formula & space group & case & method & remark & result \\
\hline
C2 on Co/Si-terminated CoSi(100) in the presence of preadsorbed silicon (15.4 × 10¹⁴ atoms/cm²) & - & 1.17 nm² surface supercell & optB88-vdW//rev-vdW-DF2 & the same calculation in rev-vdW-DF2 missed its lab check on clean surfaces; the surface itself rearranges & energy of formation from CH4(g) and H2(g) 3.61 eV; coverage-induced change in adsorption energy from the clean surface (positive if weaker) -0.39 eV \\
adsorbed HCOOH on Mo(111) & - & - & optB88-vdW//rev-vdW-DF2 & the same calculation in rev-vdW-DF2 missed its lab check & E_ads (negative if bound) -1.77 eV; reaction energy to form it from the gases H2O, CH4 and H2 0.14 eV \\
cubic W & No. 229 & Mn_W & DFT-PBEsol & a doubtful electronic state; this method missed its lab check & Ω_rel -3.5 Å^3; slope of the defect formation energy versus biaxial strain in the (110) plane (tensile positive) 82 meV/%; ∂E_form/∂ε for [100] uniaxial loading with free lateral relaxation, tensile strain positive 32 meV/% \\
Cl in place of one Ti atom in the top plane of the Si/Ti-terminated C54-TiSi2(131) surface & - & axes a < b < c, Cl relaxes off the site & BEEF-vdW on rescaled rev-vdW-DF2 geometries & the same calculation in rev-vdW-DF2 missed its lab check on pure metals; metastable, as the impurity lies lower away from the site; reference state: a host atom moved far off its site; reference state: metastable, as a structure with a displaced host atom lies lower & seg. energy (ref. like site at depth 4.6 Å, negative favors this site) -4.81 eV \\